First-principles data

## V4C3 (space group Pm-3m, #221)
r2SCAN meta-GGA results
total magnetic moment per atom: 0.08 μB per atom